We ran r2SCAN on Au on Si's site with added H near the interface of SiO2 on Si0.75Ge0.25(001) strained to Si (3.6 Å from interface 1 on the Si$_{0.75}$Ge$_{0.25}$ side) (remark: one site in one model; not checked against measurements) and found that its binding energy of H relative to an interstitial H 8.3 Å into the Si$_{0.75}$Ge$_{0.25}$, E$_F$ at the VBM of Si$_{0.75}$Ge$_{0.25}$ (positive = bound) is 1.10 eV, its hydrogen binding energy (> 0 if bound) relative to the interstitial 8.3 Å within Si$_{0.75}$Ge$_{0.25}$, E$_F$ at mid-gap of Si$_{0.75}$Ge$_{0.25}$ is 1.16 eV and its binding energy of H (positive for bound) referenced to the H interstitial 8.3 Å deep in Si$_{0.75}$Ge$_{0.25}$, E$_F$ at the conduction-band minimum of Si$_{0.75}$Ge$_{0.25}$ is 0.88 eV.